Simulation summary

Ir3Na2O9 [#63] was studied in DFT-r2SCAN, where its magnetic moment per atom equals 0.0 μB/atom.
Y4AlO10As [#9] was studied in DFT-r2SCAN, where its magnetic moment per atom equals 0.0 μB/atom.
Al2CuNaS4 [#31] was studied in DFT-r2SCAN, where its magnetic moment per atom equals 0.0 μB/atom.
Ga2Zr6Sc3Ge6Te [#59] was studied in DFT-r2SCAN, where its magnetic moment per atom equals 0.0 μB/atom.